| Compound | Space group | Method | Remark | Result | observed |
|---|---|---|---|---|---|
| Yb₂PdPt₅ | I4/mmm | PET-OMat-S (machine-learned potential) | - | shear modulus (VRH average) 69.30 GPa; isotropic Young's modulus in the Voigt–Reuss–Hill (VRH) scheme 182.7 GPa; frequency of the highest optical mode at Γ in the computed cell 170.6 cm⁻¹; enthalpy of mixing ΔH_mix from the Pm3̄m end members YbPt₃ and YbPd₃ -7.937 meV/atom; Voigt-Reuss-Hill Poisson ratio ν_VRH 0.318; polycrystalline P-wave velocity 3.859 km/s | - |
| Pt₈Ni | I4/mmm | MEAM (force field) | - | shear modulus (VRH average) 67.12 GPa; isotropic Young's modulus in the Voigt–Reuss–Hill (VRH) scheme 186.3 GPa; C11 378.7 GPa; C12 212.2 GPa; C13 242.5 GPa; C33 342.3 GPa | - |
| PtPdV₆Ge₄ | Pm | PET-OMat-S (machine-learned potential) | - | shear modulus (VRH average) 50.56 GPa; isotropic Young's modulus in the Voigt–Reuss–Hill (VRH) scheme 137.3 GPa; frequency of the highest optical mode at Γ in the computed cell 316.8 cm⁻¹; Voigt-Reuss-Hill Poisson ratio ν_VRH 0.358; polycrystalline P-wave velocity 5.145 km/s; aggregate shear-wave velocity VS 2.418 km/s | - |
| Hf₂FeCo₄Ni₂ | C2 | MACE-MPA-0 (machine-learned potential) | - | shear modulus (VRH average) 63.55 GPa; isotropic Young's modulus in the Voigt–Reuss–Hill (VRH) scheme 169.9 GPa; frequency of the highest optical mode at Γ in the computed cell 308.1 cm⁻¹; enthalpy of mixing ΔH_mix from the C2/m end members Hf₂FeCo₆ and Hf₂FeNi₆ 1.327 meV/atom; Voigt-Reuss-Hill Poisson ratio ν_VRH 0.337; polycrystalline P-wave velocity 4.882 km/s | - |
| CrIr2Rh | I4/mmm | PET-OMat-S (machine-learned potential) | - | shear modulus (VRH average) 173.2 GPa; isotropic Young's modulus in the Voigt–Reuss–Hill (VRH) scheme 429.9 GPa; C11 443.4 GPa; C12 217.4 GPa; C13 188.1 GPa; C33 421.2 GPa | - |
| Ba₅Ag | P4/mmm | MACE-MPA-0 (machine-learned potential) | - | shear modulus (VRH average) 6.84 GPa; isotropic Young's modulus in the Voigt–Reuss–Hill (VRH) scheme 17.32 GPa; C11 28.43 GPa; C12 4.26 GPa; C13 7.46 GPa; C33 17.33 GPa | - |
| Co3Pt5 | P4/mmm | MACE-MPA-0 (machine-learned potential) | - | shear modulus (VRH average) 101.6 GPa; isotropic Young's modulus in the Voigt–Reuss–Hill (VRH) scheme 268.2 GPa; C11 428.1 GPa; C12 135.6 GPa; C13 191.9 GPa; C33 335.9 GPa | - |
| ZrGe3O8 | P2 | SevenNet-l3i5 (machine-learned potential) | - | shear modulus (VRH average) 77.84 GPa; isotropic Young's modulus in the Voigt–Reuss–Hill (VRH) scheme 206.6 GPa; enthalpy of mixing ΔH_mix from the Pbcn end members GeO₂ and ZrO₂ 36.99 meV/atom; Voigt-Reuss-Hill Poisson ratio ν_VRH 0.327; polycrystalline P-wave velocity 7.197 km/s; aggregate shear-wave velocity VS 3.650 km/s | - |
| rutile-type SiO₂ | - | rigid-ion Morse (force field) | - | shear modulus (VRH average) 144.5 GPa; isotropic Young's modulus in the Voigt–Reuss–Hill (VRH) scheme 373.1 GPa; C11 458.1 GPa; C12 127.2 GPa; C13 247.6 GPa; C33 601.7 GPa | shear modulus = 220 GPa (stishovite (rutile structure), 298 K, isotropic average), Young's modulus = 536.2 GPa (stishovite), C11 = 453 GPa (stishovite (rutile structure), 298 K), C12 = 211 GPa (stishovite (rutile structure), 298 K), C13 = 203 GPa (stishovite (rutile structure), 298 K), C33 = 776 GPa (stishovite (rutile structure), 298 K) |
| Mg₂AgInS₄ | Cm | r²SCAN | - | shear modulus (VRH average) 17.39 GPa; isotropic Young's modulus in the Voigt–Reuss–Hill (VRH) scheme 47.28 GPa; Voigt-Reuss-Hill Poisson ratio ν_VRH 0.359; polycrystalline P-wave velocity 4.739 km/s; aggregate shear-wave velocity VS 2.220 km/s; Debye temperature from elastic constants 259.8 K | - |
| La₂Pd₂Pt₂AgGa₃ | I2₁2₁2₁ | PET-OMat-S (machine-learned potential) | - | shear modulus (VRH average) 17.40 GPa; isotropic Young's modulus in the Voigt–Reuss–Hill (VRH) scheme 49.26 GPa; frequency of the highest optical mode at Γ in the computed cell 235.4 cm⁻¹; enthalpy of mixing ΔH_mix from the P4̄m2 end members La₂Pd₄AgGa₃ and La₂Pt₄AgGa₃ -6.049 meV/atom; Voigt-Reuss-Hill Poisson ratio ν_VRH 0.415; polycrystalline P-wave velocity 3.493 km/s | - |
| Ca₂MgNi₂ | Immm | PET-OMat-S (machine-learned potential) | - | shear modulus (VRH average) 25.05 GPa; isotropic Young's modulus in the Voigt–Reuss–Hill (VRH) scheme 64.37 GPa; Voigt-Reuss-Hill Poisson ratio ν_VRH 0.285; polycrystalline P-wave velocity 4.860 km/s; aggregate shear-wave velocity VS 2.665 km/s; Debye temperature from elastic constants 321.2 K | - |
| Nb₄W₅Mo | P4/mmm | SevenNet-l3i5 (machine-learned potential) | - | shear modulus (VRH average) 56.22 GPa; isotropic Young's modulus in the Voigt–Reuss–Hill (VRH) scheme 156.7 GPa; C11 323.8 GPa; C12 205.9 GPa; C13 205.6 GPa; C33 324.6 GPa | - |
| WSi₃O₈ | Immm | PET-OMAD-S (machine-learned potential) | - | shear modulus (VRH average) 160.5 GPa; isotropic Young's modulus in the Voigt–Reuss–Hill (VRH) scheme 403.3 GPa; frequency of the highest optical mode at Γ in the computed cell 909.1 cm⁻¹; Voigt-Reuss-Hill Poisson ratio ν_VRH 0.256; polycrystalline P-wave velocity 8.859 km/s; aggregate shear-wave velocity VS 5.071 km/s | - |
| ZrIr₂In | I4/mmm | PET-MAD-S 1.6 (machine-learned potential) | - | shear modulus (VRH average) 90.63 GPa; isotropic Young's modulus in the Voigt–Reuss–Hill (VRH) scheme 235.7 GPa; C11 278.3 GPa; C12 133.8 GPa; C13 157.5 GPa; C33 330.5 GPa | - |
| MnCu₃Al₄ | P4/mmm | SevenNet-l3i5 (machine-learned potential) | - | shear modulus (VRH average) 28.71 GPa; isotropic Young's modulus in the Voigt–Reuss–Hill (VRH) scheme 80.19 GPa; C11 182.8 GPa; C12 105.5 GPa; C13 123.2 GPa; C33 125.5 GPa | - |
| Mg₂Pd₂Pt₄B | I4/mmm | PET-OMat-S (machine-learned potential) | - | shear modulus (VRH average) 58.68 GPa; isotropic Young's modulus in the Voigt–Reuss–Hill (VRH) scheme 157.7 GPa; frequency of the highest optical mode at Γ in the computed cell 638.4 cm⁻¹; enthalpy of mixing ΔH_mix from the Fm3̄m end members Mg₂Pt₆B and Mg₂Pd₆B -19.08 meV/atom; Voigt-Reuss-Hill Poisson ratio ν_VRH 0.343; polycrystalline P-wave velocity 4.349 km/s | - |
| CoCu₂Al₄ | C2/m | MACE-MPA-0 (machine-learned potential) | - | shear modulus (VRH average) 37.78 GPa; isotropic Young's modulus in the Voigt–Reuss–Hill (VRH) scheme 102.2 GPa; Voigt-Reuss-Hill Poisson ratio ν_VRH 0.353; polycrystalline P-wave velocity 5.664 km/s; aggregate shear-wave velocity VS 2.701 km/s; Debye temperature from elastic constants 380.2 K | - |
| Ba2Sr2P2O | I4/mmm | HSE06 | - | shear modulus (VRH average) 32.04 GPa; isotropic Young's modulus in the Voigt–Reuss–Hill (VRH) scheme 79.24 GPa; C11 107.9 GPa; C12 23.56 GPa; C13 24.20 GPa; C33 92.55 GPa | - |
| NiAu₂ | C2/m | EAM (force field) | - | shear modulus (VRH average) 32.92 GPa; isotropic Young's modulus in the Voigt–Reuss–Hill (VRH) scheme 92.16 GPa; Voigt-Reuss-Hill Poisson ratio ν_VRH 0.400; polycrystalline P-wave velocity 3.440 km/s; aggregate shear-wave velocity VS 1.407 km/s; Debye temperature from elastic constants 192.0 K | - |
| K₂NaCuF₆ elpasolite | - | vdW-DF2 | not the ground state | shear modulus (VRH average) 26.99 GPa; isotropic Young's modulus in the Voigt–Reuss–Hill (VRH) scheme 68.16 GPa; C11 96.29 GPa; C12 23.70 GPa; C44 22.10 GPa; largest on-site spin moment 1.062 μB | - |
| Si₅Ge₂CSn₂ | Cm | MACE-MPA-0 (machine-learned potential) | - | shear modulus (VRH average) 31.15 GPa; isotropic Young's modulus in the Voigt–Reuss–Hill (VRH) scheme 81.07 GPa; frequency of the highest optical mode at Γ in the computed cell 588.2 cm⁻¹; enthalpy of mixing ΔH_mix from the Cm end members Si₅Ge₃Sn₂ and Si₅C₃Sn₂ 39.09 meV/atom; Voigt-Reuss-Hill Poisson ratio ν_VRH 0.301; Vickers hardness (empirical model) 4.704 GPa | - |
| MnHfSb₂ | P3̄m1 | PET-OMat-S (machine-learned potential) | - | shear modulus (VRH average) 40.23 GPa; isotropic Young's modulus in the Voigt–Reuss–Hill (VRH) scheme 103.0 GPa; C11 111.1 GPa; C12 50.52 GPa; C13 68.39 GPa; C33 106.0 GPa | - |
| La₂YLu₃O₉ | P3m1 | PBEsol | - | shear modulus (VRH average) 36.04 GPa; isotropic Young's modulus in the Voigt–Reuss–Hill (VRH) scheme 99.75 GPa; C11 230.8 GPa; C12 155.3 GPa | - |